Relaxed structures from a DFT study of an O vacancy in amorphous In-Ga-Zn oxide (In:Ga:Zn = 1:1:4)

They can include metastable forms and reference structures, such as a clean host or a free molecule. Learned potentials proposed many of the starting structures, and made any amorphous part.

A periodic cell (Ga12In12O83Zn48, charge +2), relaxed in r2SCAN:
155
Lattice="12.5209 0 0 0 12.5209 0 0 0 12.5209" pbc="T T T"
O 6.041 4.064 0.138
O 3.654 10.343 0.132
O 8.679 8.883 0.233
Zn 7.717 10.538 0.23
Ga 7.363 7.617 0.286
O 3.054 3.249 0.42
Zn 11.978 8.035 0.417
Zn 10.894 2.541 0.454
O 5.255 0.769 0.616
In 9.803 5.383 0.631
Ga 3.575 1.462 0.718
O 8.907 3.527 0.756
O 5.78 8.414 0.777
O 0.432 2.297 0.982
In 2.034 9.479 1.025
In 0.485 0.178 1.2
O 1.305 5.313 1.28
Zn 3.08 6.124 1.416
O 7.918 6.237 1.393
O 11.203 11.426 1.792
In 6.248 4.698 2.043
In 9.329 12.486 1.982
Zn 6.316 0.246 2.104
O 10.424 1.73 2.119
O 0.067 8.73 2.119
O 7.575 11.198 2.058
O 1.757 11.264 2.085
O 2.845 7.999 2.308
O 3.109 1.458 2.545
O 10.763 5.41 2.484
Ga 0.063 5.152 2.582
O 4.691 6.091 2.616
Zn 1.492 2.436 2.746
Zn 8.874 3.03 2.723
In 4.944 8.252 2.696
O 7.862 1.228 2.914
Ga 11.494 10 2.932
Zn 3.164 12.066 3.131
O 4.953 3.542 3.307
Zn 7.95 9.787 3.324
O 0.385 0.782 3.364
Zn 8.063 6.576 3.369
O 7.719 4.557 3.536
O 6.874 8.12 3.536
O 5.029 0.074 3.649
Zn 1.3 7.927 3.581
O 9.849 9.597 3.607
O 0.279 3.612 3.683
Zn 11.431 1.998 3.807
O 0.205 6.361 4.038
Ga 4.732 1.915 4.077
Zn 4.203 5.112 4.26
Zn 10.702 6.244 4.33
O 4.736 9.518 4.52
O 12.432 10.316 4.505
Ga 0.686 11.985 4.613
O 9.811 2.49 4.716
Zn 8.23 1.339 4.822
O 9.122 7.144 4.905
Zn 5.659 11.323 4.965
O 2.486 11.671 5.041
O 6.351 2.125 5.209
Zn 6.769 4.076 5.231
O 7.357 10.406 5.186
O 2.608 4.975 5.359
O 1.891 8.349 5.416
Zn 6.373 8.67 5.4
Zn 9.94 9.036 5.415
O 3.499 2.023 5.498
In 0.449 4.749 5.53
Zn 3.191 9.791 5.668
O 5.34 5.266 5.856
O 12.235 0.264 5.968
O 10.961 5.139 6.012
Zn 0.286 9.14 6.133
Zn 9.836 3.569 6.309
Ga 2.873 3.446 6.427
Zn 3.274 0.308 6.461
Zn 8.404 6.286 6.494
Zn 2.407 6.771 6.504
O 8.062 4.408 6.646
O 11.184 8.194 6.614
O 8.128 0.58 6.668
O 5.211 12.377 6.685
Ga 6.363 1.293 6.876
O 0.999 3.155 6.861
O 6.796 7.559 6.91
O 9.96 10.604 6.94
Zn 8.059 11.121 6.871
Ga 11.463 11.656 7.211
O 0.877 5.925 7.338
Ga 5.381 6.356 7.332
Zn 0.465 1.415 7.41
O 3.858 7.332 7.575
O 3.49 10.297 7.552
O 0.152 10.353 7.689
In 11.296 6.44 7.772
O 2.173 0.567 8.097
Zn 9.509 0.924 8.156
O 6.29 2.457 8.23
O 9.758 2.807 8.162
O 3.23 3.808 8.167
O 6.812 10.294 8.183
O 9.117 6.709 8.28
Zn 7.803 8.458 8.327
Zn 1.824 11.144 8.348
Zn 7.879 3.504 8.4
Zn 10.751 9.187 8.404
Zn 5.083 11.263 8.374
O 11.566 0.523 8.508
In 1.235 4.364 8.835
Zn 3.513 8.834 8.834
Zn 5.04 3.771 8.882
O 5.893 5.572 8.971
O 11.661 4.915 9.186
O 11.911 7.829 9.395
O 9.108 9.229 9.528
O 8.93 12.237 9.496
Zn 7.985 5.993 9.694
Zn 7.795 10.723 9.844
In 2.969 1.503 9.936
O 4.41 12.327 9.915
O 2.053 10.134 9.962
In 10.407 3.579 10.082
O 1.031 2.558 10.156
O 8.391 4.183 10.248
Zn 12.219 0.956 10.378
Zn 0.475 9.17 10.443
O 4.378 2.958 10.499
O 4.125 8.12 10.487
Zn 5.317 6.603 10.644
O 1.398 5.451 10.699
Zn 12.053 6.245 10.685
Ga 8.943 0.651 11.052
O 10.457 1.75 11.116
O 7.145 7.05 11.052
Zn 2.576 6.981 11.206
Zn 9.778 8.494 11.187
Zn 2.995 11.364 11.187
Zn 5.792 0.224 11.31
O 7.337 1.428 11.257
O 6.482 10.78 11.291
O 11.449 9.452 11.624
Zn 5.052 9.416 11.763
O 12.453 12.229 11.779
O 2.586 0.641 11.895
Zn 7.556 3.215 11.858
Ga 4.364 4.045 11.957
O 11.411 4.203 11.975
O 10.705 6.863 12.006
O 3.98 5.864 12.063
O 1.293 8.129 12.081
In 1.088 3.801 12.151
Zn 10.955 11.127 12.233
O 9.207 11.957 12.427

A periodic cell (Ga12In12O83Zn48, charge +2), relaxed in HSE06:
155
Lattice="12.5209 0 0 0 12.5209 0 0 0 12.5209" pbc="T T T"
O 3.645 10.332 0.124
O 6.027 4.049 0.159
O 8.669 8.875 0.225
Zn 7.727 10.536 0.233
Ga 7.36 7.609 0.284
Zn 10.892 2.551 0.443
O 3.045 3.235 0.394
Zn 11.987 8.047 0.419
O 5.242 0.763 0.617
In 9.813 5.394 0.646
Ga 3.562 1.451 0.703
O 8.929 3.543 0.749
O 5.783 8.404 0.789
O 0.428 2.289 0.975
In 2.044 9.479 1.033
In 0.455 0.176 1.228
O 1.314 5.287 1.294
Zn 3.082 6.121 1.414
O 7.924 6.235 1.385
O 11.183 11.426 1.809
In 6.222 4.694 2.05
In 9.323 12.496 1.964
Zn 6.311 0.247 2.104
O 10.423 1.722 2.105
O 0.069 8.739 2.129
O 7.588 11.207 2.055
O 1.747 11.266 2.062
O 2.855 8.003 2.308
O 3.087 1.452 2.519
O 10.778 5.417 2.482
Ga 0.071 5.148 2.593
O 4.689 6.088 2.623
Zn 1.48 2.437 2.729
Zn 8.863 3.026 2.707
In 4.949 8.239 2.697
O 7.869 1.225 2.908
Ga 11.492 10.002 2.939
Zn 3.139 12.085 3.133
O 4.938 3.534 3.309
Zn 7.961 9.796 3.325
O 0.376 0.776 3.37
Zn 8.057 6.577 3.36
O 7.695 4.557 3.517
O 6.873 8.126 3.53
O 5.024 0.092 3.648
Zn 1.304 7.925 3.582
O 9.857 9.573 3.609
O 0.279 3.613 3.692
Zn 11.425 2.015 3.788
O 0.216 6.35 4.044
Ga 4.744 1.92 4.098
Zn 4.204 5.102 4.271
Zn 10.711 6.23 4.339
O 4.734 9.514 4.512
O 12.422 10.325 4.511
Ga 0.677 11.989 4.625
O 9.808 2.501 4.708
Zn 8.236 1.35 4.819
O 9.126 7.127 4.897
Zn 5.649 11.324 4.954
O 2.478 11.676 5.037
O 6.36 2.134 5.21
Zn 6.775 4.087 5.234
O 7.353 10.416 5.179
O 2.601 4.966 5.363
O 1.883 8.349 5.422
Zn 6.381 8.679 5.389
Zn 9.944 9.021 5.416
O 3.509 2.031 5.51
In 0.452 4.746 5.538
Zn 3.192 9.783 5.665
O 5.35 5.285 5.85
O 12.239 0.257 5.984
O 10.978 5.137 6.023
Zn 0.277 9.143 6.136
Zn 9.84 3.574 6.308
Ga 2.855 3.443 6.432
Zn 3.279 0.309 6.459
Zn 8.41 6.297 6.504
Zn 2.4 6.764 6.508
O 8.072 4.416 6.641
O 11.184 8.18 6.621
O 8.13 0.588 6.666
O 5.22 12.387 6.676
Ga 6.371 1.297 6.871
O 0.993 3.151 6.862
O 6.795 7.568 6.908
O 9.967 10.603 6.943
Zn 8.065 11.132 6.86
Ga 11.47 11.647 7.221
O 0.876 5.912 7.345
Ga 5.382 6.367 7.326
Zn 0.472 1.406 7.424
O 3.501 10.299 7.547
O 3.856 7.332 7.567
O 0.157 10.35 7.692
In 11.307 6.433 7.78
O 2.184 0.567 8.105
Zn 9.518 0.926 8.162
O 6.288 2.468 8.213
O 9.76 2.809 8.165
O 3.217 3.831 8.159
O 6.823 10.304 8.181
O 9.124 6.715 8.285
Zn 7.794 8.472 8.328
Zn 1.834 11.138 8.344
Zn 7.885 3.502 8.389
Zn 10.739 9.168 8.403
Zn 5.089 11.273 8.362
O 11.563 0.51 8.515
In 1.235 4.361 8.842
Zn 3.504 8.828 8.83
Zn 5.03 3.775 8.866
O 5.887 5.578 8.958
O 11.661 4.905 9.183
O 11.907 7.816 9.4
O 9.106 9.226 9.534
O 8.912 12.256 9.503
Zn 7.983 5.992 9.694
Zn 7.8 10.727 9.843
In 2.979 1.501 9.939
O 4.418 12.33 9.907
O 2.052 10.123 9.954
O 1.043 2.557 10.148
In 10.4 3.585 10.079
O 8.395 4.185 10.239
Zn 12.22 0.966 10.392
Zn 0.477 9.157 10.449
O 4.368 2.969 10.484
O 4.125 8.116 10.485
Zn 5.313 6.603 10.636
O 1.396 5.439 10.701
Zn 12.046 6.225 10.692
Ga 8.94 0.66 11.057
O 10.449 1.763 11.103
O 7.139 7.04 11.056
Zn 2.575 6.974 11.209
Zn 9.787 8.494 11.194
Zn 3.006 11.357 11.176
Zn 5.796 0.222 11.317
O 7.342 1.435 11.282
O 6.489 10.777 11.297
O 11.452 9.457 11.628
Zn 5.055 9.409 11.777
O 12.444 12.253 11.808
O 2.6 0.639 11.864
Zn 7.558 3.23 11.863
Ga 4.361 4.035 11.954
O 11.42 4.207 11.962
O 10.712 6.859 12.023
In 1.085 3.795 12.15
O 3.978 5.851 12.06
O 1.303 8.132 12.096
Zn 10.963 11.132 12.242
O 9.212 11.963 12.424

A periodic cell (Ga12In12O84Zn48), relaxed in r2SCAN:
156
Lattice="12.5209 0 0 0 12.5209 0 0 0 12.5209" pbc="T T T"
O 6.045 4.003 0.136
O 3.701 10.354 0.09
Zn 7.708 10.521 0.241
O 3.048 3.161 0.271
Ga 7.329 7.604 0.261
O 8.664 8.86 0.261
Zn 10.864 2.608 0.411
Zn 12.146 8.04 0.519
O 5.206 0.71 0.594
Ga 3.519 1.383 0.664
O 8.97 3.585 0.705
In 9.833 5.488 0.659
O 5.769 8.428 0.781
O 0.407 2.32 0.901
O 11.718 6.319 1.008
In 2.104 9.551 1.072
In 0.387 0.252 1.314
Zn 3.095 6.067 1.435
O 7.882 6.25 1.401
O 1.53 4.914 1.566
O 11.131 11.435 1.838
In 9.291 0.053 1.932
In 6.263 4.673 2.025
O 1.799 11.367 2.022
Zn 6.3 0.292 2.089
O 10.477 1.737 2.077
O 7.563 11.227 2.052
O 0.198 8.931 2.19
O 2.846 7.965 2.301
Zn 1.646 2.935 2.426
Ga 12.37 5.263 2.427
O 3.021 1.558 2.471
O 4.732 6.098 2.601
In 4.938 8.25 2.695
O 7.837 1.298 2.85
Zn 9.127 3.283 2.774
O 10.442 4.916 2.758
Ga 11.48 10.044 2.994
Zn 3.055 12.224 3.172
O 4.895 3.557 3.263
Zn 7.964 9.823 3.317
O 0.358 0.769 3.401
Zn 8 6.596 3.386
O 6.861 8.165 3.545
O 4.975 0.126 3.625
O 0.249 3.662 3.617
O 7.654 4.605 3.567
Zn 1.245 7.903 3.557
O 9.846 9.51 3.606
Zn 11.512 2.098 3.754
O 0.033 6.4 3.954
Ga 4.722 1.954 4.072
Zn 4.179 5.131 4.226
Zn 10.53 6.061 4.348
O 4.713 9.53 4.52
O 12.341 10.387 4.6
Zn 8.227 1.394 4.738
O 9.833 2.494 4.695
Ga 0.626 12.04 4.681
Zn 5.62 11.344 4.91
O 9.059 7.131 4.954
O 2.442 11.693 5.058
O 6.34 2.153 5.177
Zn 6.735 4.105 5.239
O 7.325 10.443 5.158
O 2.574 4.984 5.314
In 0.401 4.773 5.42
O 1.848 8.361 5.379
Zn 6.369 8.701 5.413
Zn 9.937 8.954 5.411
O 3.499 2.032 5.497
Zn 3.158 9.8 5.65
O 5.308 5.313 5.814
O 12.2 0.296 6.051
O 10.937 5.112 6.051
Zn 0.265 9.163 6.138
Zn 9.818 3.538 6.312
Ga 2.782 3.44 6.378
Zn 3.267 0.317 6.461
Zn 2.369 6.779 6.459
O 8.125 0.581 6.598
O 8.042 4.409 6.637
Zn 8.351 6.287 6.557
O 11.185 8.2 6.642
O 5.207 12.384 6.648
Ga 6.375 1.293 6.83
O 0.928 3.162 6.799
Zn 8.054 11.119 6.845
O 6.76 7.576 6.928
O 9.943 10.6 6.958
O 0.857 5.925 7.279
Ga 5.322 6.383 7.305
Ga 11.431 11.66 7.261
Zn 0.424 1.448 7.478
O 3.814 7.401 7.495
O 3.467 10.319 7.531
O 0.127 10.351 7.718
In 11.297 6.433 7.766
O 2.158 0.566 8.084
Zn 9.458 0.926 8.131
O 9.703 2.792 8.14
O 3.155 3.763 8.127
O 6.282 2.448 8.186
O 6.809 10.278 8.156
O 9.138 6.747 8.286
Zn 1.8 11.15 8.342
Zn 5.09 11.254 8.332
Zn 7.809 3.608 8.411
Zn 7.8 8.414 8.376
Zn 10.742 9.161 8.424
O 11.543 0.512 8.577
Zn 4.985 3.739 8.788
In 1.19 4.373 8.796
Zn 3.474 8.844 8.819
O 5.722 5.53 8.893
O 11.64 4.858 9.104
O 11.918 7.798 9.425
O 9.11 9.257 9.548
O 8.852 12.256 9.462
Zn 7.771 10.711 9.828
In 2.98 1.504 9.892
O 2.032 10.102 9.936
O 4.431 12.307 9.87
In 10.376 3.538 10.04
Zn 8.476 6.12 10.05
O 1.027 2.533 10.094
O 8.355 4.161 10.211
O 4.416 2.931 10.436
O 4.133 8.09 10.442
Zn 12.221 0.924 10.454
Zn 5.323 6.547 10.526
Zn 0.495 9.073 10.477
O 1.345 5.479 10.684
Zn 11.876 6.136 10.734
Ga 8.941 0.611 11.05
O 7.086 7.089 11.015
O 10.436 1.719 11.106
Zn 3.001 11.331 11.14
Zn 2.59 6.957 11.209
Zn 9.76 8.462 11.212
Zn 5.788 0.196 11.297
O 7.347 1.389 11.342
O 9.983 6.503 11.305
O 6.484 10.753 11.285
O 11.453 9.306 11.738
Zn 5.054 9.366 11.724
O 2.579 0.602 11.789
O 11.467 4.168 11.818
Zn 7.607 3.213 11.857
Ga 4.391 4.005 11.907
O 12.423 12.199 11.869
O 3.984 5.819 12.043
In 1.084 3.791 12.064
O 1.412 8.186 12.108
Zn 10.98 11.027 12.319
O 9.224 11.896 12.403

A periodic cell (Ga12In12O83Zn48, charge +2), relaxed in r2SCAN:
155
Lattice="12.5209 0 0 0 12.5209 0 0 0 12.5209" pbc="T T T"
Zn 11.051 11.116 0.021
O 5.945 4.513 0.179
Zn 11.939 7.991 0.159
Zn 7.682 10.691 0.238
Zn 11.238 1.988 0.251
Ga 7.355 7.756 0.322
O 8.658 9.05 0.346
O 3.029 3.653 0.455
O 5.279 1.132 0.618
In 9.822 5.282 0.636
Ga 3.633 1.901 0.74
O 5.761 8.56 0.772
O 0.403 2.651 1.115
In 2.114 9.437 1.067
O 8.322 3.835 1.208
In 1.111 0.476 1.319
O 0.683 5.413 1.259
O 8.17 6.515 1.46
O 12.411 8.517 1.95
O 10.505 1.676 2.041
O 10.873 11.17 2.016
In 9.264 12.507 2.008
Zn 6.29 0.434 2.065
In 6.64 4.929 2.108
O 1.9 11.184 2.122
O 7.44 11.31 2.051
Ga 12.366 4.099 2.224
O 2.869 1.312 2.34
Zn 1.274 6.847 2.36
O 2.814 8.071 2.464
O 10.632 4.754 2.603
Zn 9.123 2.918 2.726
In 4.896 8.402 2.712
Ga 11.264 9.625 2.827
O 7.865 1.312 2.935
O 5.282 6.331 3.114
Zn 8.54 7.474 3.07
O 5.265 3.609 3.299
Zn 3.363 11.768 3.267
O 0.414 0.606 3.475
Zn 7.827 10.123 3.523
O 9.643 9.018 3.594
O 5.062 0.283 3.658
O 6.896 8.435 3.671
Zn 1.861 2.063 3.758
O 0.401 3.34 3.839
Zn 11.42 1.729 3.885
O 8.011 5.555 4.063
O 0.451 6.532 4.119
Ga 5.045 2.043 4.206
Zn 4.28 5.068 4.192
O 4.45 10.07 4.185
Zn 10.032 5.533 4.373
O 12.206 9.966 4.465
Ga 0.531 11.683 4.645
O 9.763 2.302 4.694
Zn 0.702 8.301 4.685
Zn 8.231 0.946 4.835
Zn 6.496 6.889 4.766
Zn 5.707 11.406 4.965
O 7.655 11.365 4.985
O 2.343 11.652 5.096
O 3.364 2.092 5.218
In 0.536 4.82 5.331
O 6.513 2.259 5.359
Zn 7.058 4.145 5.353
O 2.768 4.893 5.39
Zn 10.195 9.067 5.481
O 11.032 4.724 5.849
O 5.582 5.42 5.77
O 10.052 7.182 5.787
Zn 3.192 9.883 5.751
O 12.029 0.007 5.951
O 1.967 8.399 6.092
Zn 3.256 0.346 6.371
Zn 9.835 3.271 6.384
Ga 2.808 3.343 6.487
Zn 2.599 6.587 6.523
O 5.193 0.058 6.641
O 8.238 0.643 6.85
O 0.956 3.105 6.792
O 8.274 4.522 6.787
Zn 8.426 6.472 6.779
Zn 8.138 11.156 6.877
Ga 6.501 1.341 7.011
O 6.842 7.584 6.952
O 10.007 10.238 7.038
O 0.86 5.9 7.237
Zn 0.389 1.299 7.3
Ga 11.534 11.354 7.333
In 11.158 6.155 7.443
Ga 5.564 6.28 7.418
O 0.444 10.322 7.612
O 3.976 7.071 7.696
O 3.554 10.418 7.668
Zn 0.89 8.45 7.866
O 2.204 0.736 7.969
O 6.746 10.638 8.114
O 9.74 2.755 8.25
O 3.234 3.663 8.22
Zn 9.642 0.869 8.283
O 6.346 2.521 8.334
Zn 1.929 11.29 8.415
Zn 5.017 11.53 8.409
O 11.612 0.32 8.514
Zn 7.899 3.645 8.55
O 9.326 6.723 8.491
Zn 10.04 8.698 8.545
Zn 6.874 8.719 8.587
O 11.752 7.796 8.739
Zn 3.748 8.733 8.711
In 1.142 4.366 8.794
Zn 5.058 3.789 9.028
O 6.134 5.441 8.956
O 11.567 4.858 9.067
O 1.984 8.473 9.488
O 8.979 12.187 9.578
O 8.584 9.132 9.681
O 5.335 8.622 9.847
In 2.928 1.735 9.889
Zn 8.29 6.09 9.937
Zn 7.66 10.877 9.869
O 4.347 0.069 9.96
In 10.446 3.501 10.136
O 1.08 2.744 10.211
Zn 11.833 6.421 10.325
O 1.295 11.47 10.253
Zn 12.334 0.341 10.414
O 8.469 4.216 10.418
Zn 5.504 6.738 10.466
O 1.096 5.575 10.617
Zn 0.758 9.608 10.622
O 4.424 3.036 10.672
O 10.57 1.59 10.938
Zn 2.323 7.096 10.897
Ga 8.96 0.675 11.092
O 3.908 6.078 11.216
O 7.252 6.929 11.241
Zn 5.776 0.545 11.313
O 7.427 1.597 11.318
Zn 9.652 8.685 11.266
Zn 2.994 11.723 11.306
O 11.418 9.597 11.446
O 6.445 11.107 11.357
Zn 5.183 9.565 11.621
O 10.584 6.868 11.802
Ga 4.304 4.438 11.919
Zn 7.344 3.382 11.966
O 2.543 0.947 12.063
In 1.05 4.022 12.098
O 11.162 4.033 12.088
O 1.263 8.259 12.092
O 3.488 10.17 12.208
O 12.218 0.139 12.377
O 9.239 12.007 12.473

A periodic cell (Ga12In12O83Zn48, charge +2), relaxed in HSE06:
155
Lattice="12.5209 0 0 0 12.5209 0 0 0 12.5209" pbc="T T T"
Zn 11.052 11.119 0.043
Zn 11.24 1.998 0.248
O 5.934 4.496 0.166
Zn 11.936 8.014 0.179
Zn 7.69 10.685 0.244
Ga 7.352 7.749 0.309
O 8.649 9.039 0.331
O 3.037 3.641 0.437
O 5.266 1.118 0.62
Ga 3.627 1.892 0.734
In 9.821 5.29 0.661
O 5.764 8.558 0.767
In 2.162 9.442 1.05
O 0.399 2.662 1.107
O 8.305 3.862 1.238
In 1.116 0.475 1.314
O 0.719 5.402 1.259
O 8.15 6.513 1.456
O 10.49 1.674 2.03
O 12.377 8.494 1.985
O 10.84 11.158 2.033
O 7.446 11.313 2.048
In 9.257 12.508 1.995
Zn 6.283 0.426 2.07
In 6.607 4.943 2.072
O 1.916 11.184 2.082
Ga 12.375 4.112 2.217
O 2.849 1.319 2.326
Zn 1.27 6.857 2.358
O 2.838 8.072 2.432
O 10.654 4.784 2.598
Zn 9.104 2.898 2.72
In 4.904 8.397 2.696
Ga 11.239 9.617 2.839
O 7.87 1.293 2.932
O 5.297 6.33 3.099
Zn 8.502 7.467 3.082
O 5.291 3.615 3.311
Zn 3.35 11.745 3.277
O 0.408 0.592 3.471
Zn 7.83 10.128 3.524
O 9.625 9.01 3.609
O 5.046 0.296 3.654
O 6.862 8.46 3.663
Zn 1.851 2.056 3.755
O 0.396 3.344 3.831
Zn 11.419 1.744 3.855
O 8.067 5.66 4.127
O 0.471 6.517 4.125
Ga 5.043 2.049 4.211
Zn 4.291 5.073 4.189
O 4.432 10.071 4.182
Zn 10.074 5.553 4.386
O 12.188 9.967 4.47
O 9.762 2.303 4.686
Zn 0.676 8.291 4.693
Ga 0.515 11.685 4.655
Zn 8.232 0.949 4.836
Zn 6.5 6.918 4.782
Zn 5.692 11.412 4.957
O 7.638 11.37 4.984
O 2.325 11.652 5.1
O 3.364 2.102 5.217
In 0.538 4.811 5.332
O 6.51 2.262 5.357
Zn 7.042 4.159 5.361
O 2.764 4.894 5.376
Zn 10.216 9.076 5.485
O 5.581 5.432 5.761
O 10.124 7.204 5.841
Zn 3.174 9.878 5.759
O 11.047 4.728 5.865
O 12.031 0.001 5.964
O 1.938 8.399 6.097
Zn 3.253 0.353 6.369
Zn 9.84 3.276 6.378
Ga 2.796 3.355 6.476
Zn 2.586 6.588 6.519
O 5.189 0.064 6.641
O 0.956 3.097 6.78
O 8.273 4.506 6.778
Zn 8.463 6.454 6.764
O 8.234 0.647 6.851
O 6.872 7.571 6.936
Zn 8.134 11.165 6.869
Ga 6.501 1.34 7.001
O 10.008 10.248 7.041
O 0.868 5.871 7.246
Zn 0.395 1.295 7.31
Ga 11.532 11.353 7.342
Ga 5.571 6.296 7.403
In 11.181 6.138 7.469
O 3.994 7.109 7.636
O 0.432 10.322 7.634
O 3.547 10.423 7.671
Zn 0.882 8.456 7.887
O 2.211 0.74 7.977
O 6.75 10.639 8.113
O 3.226 3.69 8.198
Zn 9.644 0.875 8.289
O 6.343 2.521 8.318
O 9.754 2.756 8.251
Zn 1.921 11.296 8.418
Zn 5.015 11.527 8.403
O 11.611 0.312 8.519
Zn 7.91 3.619 8.535
O 9.336 6.689 8.493
Zn 10.036 8.667 8.518
Zn 6.876 8.721 8.572
Zn 3.741 8.729 8.706
In 1.154 4.364 8.805
O 11.752 7.777 8.755
O 6.111 5.454 8.94
Zn 5.052 3.788 8.999
O 11.58 4.836 9.083
O 1.987 8.462 9.5
O 8.969 12.205 9.584
O 8.597 9.114 9.67
O 5.337 8.619 9.83
In 2.937 1.733 9.901
Zn 8.268 6.074 9.926
Zn 7.685 10.862 9.858
O 4.348 0.076 9.961
In 10.436 3.502 10.143
O 1.116 2.76 10.215
Zn 11.824 6.397 10.346
O 1.292 11.461 10.26
Zn 12.329 0.319 10.422
O 8.463 4.202 10.403
Zn 5.494 6.74 10.455
O 4.412 3.05 10.647
O 1.095 5.562 10.63
Zn 0.758 9.601 10.631
O 10.566 1.597 10.939
Zn 2.308 7.09 10.918
Ga 8.962 0.676 11.099
O 3.906 6.081 11.226
O 7.242 6.919 11.236
Zn 5.787 0.53 11.323
O 7.435 1.591 11.348
Zn 9.66 8.679 11.266
O 6.467 11.099 11.349
Zn 2.996 11.724 11.295
O 11.419 9.601 11.464
Zn 5.2 9.568 11.608
O 10.592 6.864 11.829
Ga 4.299 4.435 11.901
Zn 7.354 3.385 11.965
O 2.541 0.943 12.059
In 1.065 4.019 12.103
O 11.13 4.04 12.095
O 1.264 8.273 12.116
O 3.502 10.17 12.185
O 12.219 0.14 12.389
O 9.243 12.009 12.474

A periodic cell (Ga12In12O83Zn48, charge +2), relaxed in r2SCAN:
155
Lattice="12.5209 0 0 0 12.5209 0 0 0 12.5209" pbc="T T T"
O 5.987 4.462 0.142
Ga 7.529 7.644 0.136
O 8.752 8.995 0.122
Zn 7.816 10.638 0.173
Zn 11.219 2.143 0.267
O 3.137 3.654 0.479
O 5.89 8.407 0.496
O 5.459 1.181 0.612
In 9.921 5.308 0.575
Ga 3.791 1.945 0.849
O 8.489 3.773 0.888
In 2.151 9.493 0.893
O 0.477 2.682 1.162
In 1.055 0.518 1.282
O 0.923 5.462 1.29
O 8.183 6.477 1.454
O 0.069 8.638 1.76
O 11.051 11.278 1.906
In 6.756 4.808 2.031
O 1.98 11.276 1.989
O 7.548 11.261 1.967
In 9.373 12.485 2.046
Zn 6.386 0.325 2.07
O 10.518 1.754 2.065
Ga 12.516 4.201 2.22
O 2.945 8.115 2.22
In 5.005 8.069 2.346
O 10.791 4.806 2.441
Zn 1.29 7.006 2.419
O 3.271 1.565 2.623
Zn 8.981 2.871 2.567
Ga 11.413 9.71 2.722
O 5.295 6.112 2.878
O 7.948 1.209 2.962
Zn 8.364 7.511 3.06
Zn 3.359 11.892 3.139
O 5.306 3.527 3.375
O 9.707 9.155 3.373
O 0.521 0.649 3.459
O 6.753 8.532 3.546
Zn 7.87 10.163 3.494
O 5.12 0.03 3.598
O 8.163 4.295 3.643
Zn 11.476 1.788 3.821
Zn 1.858 2.137 3.791
O 0.406 3.407 3.862
Ga 4.809 1.857 4
Zn 4.21 5.069 3.984
Zn 9.931 5.153 4.138
O 0.472 6.646 4.135
O 12.383 10.029 4.274
Ga 0.68 11.652 4.568
O 9.112 6.83 4.697
Zn 8.297 0.891 4.89
Zn 6.769 3.803 4.875
O 4.709 9.824 4.883
O 10.01 1.94 5.006
O 7.699 11.342 5.007
O 2.506 11.588 4.967
Zn 0.347 8.292 5.102
Zn 10.125 8.47 5.088
Zn 5.742 11.441 5.13
O 6.37 1.96 5.21
O 3.322 2.003 5.267
In 0.559 4.935 5.318
O 2.866 4.86 5.295
Zn 5.972 8.559 5.41
O 10.948 4.777 5.821
Zn 3.11 9.837 5.924
O 6.453 5.296 5.965
O 12.489 12.332 6.118
Zn 3.244 0.268 6.346
Zn 8.158 6.3 6.253
Ga 2.833 3.377 6.413
O 1.725 8.599 6.353
Zn 10.153 3.128 6.464
O 11.26 8.061 6.47
O 5.142 12.517 6.741
O 0.975 3.146 6.753
O 8.155 0.684 6.938
Ga 6.404 1.326 6.941
O 4.275 7.414 6.88
O 6.934 7.826 6.875
Zn 8.239 11.194 6.898
Zn 2.483 6.837 6.95
O 0.864 5.838 7.226
Ga 5.692 6.362 7.219
O 10.077 10.598 7.163
Zn 0.516 1.348 7.257
In 11.114 6.18 7.495
Ga 11.657 11.445 7.513
O 9.069 6.118 7.911
O 3.519 10.46 7.855
O 2.298 0.753 7.974
Zn 0.708 8.432 8.114
O 6.812 10.67 8.136
Zn 9.705 0.848 8.216
O 6.163 2.608 8.167
O 9.56 2.791 8.238
O 3.224 3.683 8.174
Zn 10.315 8.94 8.201
O 0.271 10.318 8.442
O 11.697 0.563 8.505
Zn 5.081 11.502 8.492
Zn 3.891 8.671 8.552
Zn 6.995 8.734 8.6
Zn 2.002 11.377 8.594
In 1.16 4.305 8.772
Zn 5.039 3.994 8.93
O 5.98 5.679 8.895
O 11.624 4.8 9.028
O 2.308 7.698 8.967
Zn 7.748 2.842 9.12
O 11.624 7.676 9.061
O 8.783 9.016 9.41
Zn 8.06 5.923 9.496
O 9.177 12.164 9.595
In 3.095 1.803 9.734
O 5.396 8.642 9.767
Zn 7.895 10.809 9.794
O 4.407 0.129 10.023
In 10.4 3.598 10.104
O 1.158 2.595 10.204
Zn 0.033 0.772 10.402
O 8.413 4.208 10.367
Zn 11.927 6.282 10.442
O 1.418 11.738 10.406
Zn 0.461 10.026 10.504
O 4.456 3.18 10.58
O 1.203 5.459 10.621
Zn 5.533 6.834 10.558
Zn 2.336 7.097 10.805
O 7.44 1.673 10.88
Ga 9.013 0.708 11.045
O 10.518 1.745 10.954
O 7.412 6.87 11.023
Zn 9.735 8.557 11.024
Zn 5.876 0.496 11.316
O 3.954 6.185 11.344
O 6.611 11.115 11.258
O 11.311 9.728 11.421
Zn 3.099 11.845 11.439
Zn 5.294 9.619 11.514
O 1.285 8.545 11.688
O 10.684 6.887 11.842
Zn 7.359 3.374 11.882
Ga 4.337 4.498 11.912
O 11.329 4.109 11.999
In 1.167 3.996 12.135
O 3.685 10.268 12.25
O 12.182 0.327 12.309
O 2.609 0.958 12.364
Zn 11.039 11.291 12.427
Zn 12.012 8.158 12.519
O 9.21 12.142 12.488
